Computed values

* La2O3 (C2/m), under -2.4% of biaxial strain in the (10-10) plane: HSE06@PBE computed largest eigenvalue gap in the neighborhood of the Fermi level 5.368 eV, computed energy separation between the highest filled and lowest empty states 5.368 eV [observed: unstrained La2O3 (P-3m1): band gap = 5.5 eV]